According to PBE+D3(BJ), a neutral Ga vacancy in In3GaSe4 in P3m1 (32-atom cell) has a mean outward shift of the defect site's first shell of neighbours of -0.530 Å and a largest shift of a host atom of 1.173 Å. According to GGA-PBE, Cu substituting for Fe in C15 ZrFe2 in Fd-3m (1 in 16) has a density of states within about 0.4 eV of the Fermi level of 0.902 states/eV per atom, a spin polarisation near the Fermi level of -17.02 %, a net spin moment of the cell of 21.1 μB and a largest spin moment on one atom of 1.743 μB. At the HSE06@PBE level, a (112̄0)-oriented surface of rhombohedral InGaPAs in R3m (6.2 Å film) shows an ionization potential of 5.51 eV. According to GGA-PBE, a (010)-oriented surface of orthorhombic disilicon dinitride oxide (Si₂N₂O) in Cmc2₁ (5.5 Å film) has a surface energy of 1.97 J/m².